First-principles data

According to r2SCAN, BaSnAs (P21/m, No. 11) has an average of the 2 shortest interatomic distances from the Sn site of 3.106 Å.